First-principles data

MnSn₂ in Fddd, no. 70 by r²SCAN + spin-orbit coupling → orbital magnetic moment of manganese with spins along the a axis 0.023 μB, m_orb(Mn) for M ∥ c 0.030 μB
TiCu₉In₂ in R-3m, no. 166 by r²SCAN + spin-orbit coupling → titanium orbital moment m_orb for the [0.50 1 0.06] spin direction -0.018 μB
Y3ZrFe8 in R3m by r²SCAN + spin-orbit coupling → m_orb(Zr) for M ∥ c -0.025 μB, orbital magnetic moment of zirconium with spins along the a axis -0.025 μB
Fe₂Co₃Ir₄ in C2/m, no. 12 by r²SCAN + spin-orbit coupling → Fe orbital magnetic moment (spin quantization axis along b) 0.081 μB, iron orbital moment m_orb for the [−0.04 0 1] spin direction 0.068 μB